GaN(10-10), with one F on each top Ga and one H on each top N, etch step *GaF + *NH + HF(g) → *GaF-F + *NH-H (HF splitting its H-F bond over GaF and NH), 0.99 nm² cell
functional: rev-vdW-DF2//r²SCAN+rVV10
remark: not checked against measurements
activation barrier (from the adsorbed state): 1.72 eV
transition-state energy (relative to the separated reactants): 1.20 eV
reverse barrier: 0.31 eV

otherwise clean Si0.5Ge0.5(001)-2×1, strained to the lattice of Si (−2.0%), reaction In(CH3)2* → InCH3* + CH3* (decomposition of an adsorbed fragment; the group's CH3 moves to a surface Si atom that is three or more bonds from its site, and its In atom bonds to a surface Si atom that is two bonds from its site) at the two atoms of one dimer (Si-In(CH3)2 and Si-CH3), 2.36 nm² cell
functional: r²SCAN+rVV10
remark: this method missed its lab check on barriers; a state with two lone dangling bonds may have a lower, spin-polarized form; one random arrangement of the alloy
activation barrier (from the start of the path): 0.11 eV
reverse barrier: 1.51 eV

hydrogen-terminated germanium (111) with one Ge-H bond per top-layer atom, etch step (*Ge)2GeF2 + H2O(g) → (*Ge)GeF2(OH) + *GeH (H2O breaking the Ge-Ge back bond; once the site has reacted with 1 HF), 1.25 nm² surface cell
functional: HSE06-D3(BJ)//r²SCAN+rVV10 with a ωB97M-V cluster correction
remark: r2SCAN+rVV10 missed its lab check on barriers
activation barrier (from the adsorbed state): 1.71 eV
transition-state energy (relative to the separated reactants): 1.38 eV
reverse barrier: 1.23 eV

H-covered Ge(001)-2×1, reaction Si3H8(g) + H* → Si2H5* + SiH4(g) (exchange with a surface group; the molecule's Si atom gives one of its own H atoms to the leaving group, and takes the surface's) at a surface Sn atom next to Ge, 2.56 nm² surface cell
functional: ωB97M-V//r²SCAN+rVV10 with a CCSD(T) cluster correction
remark: not checked against measurements; a lower path may exist
activation barrier (from the adsorbed state): 1.86 eV
transition-state energy (relative to the separated reactants): 1.25 eV
reverse barrier (from the adsorbed products): 2.14 eV
overall barrier (largest rise from any state to a later one, desorption included): 1.86 eV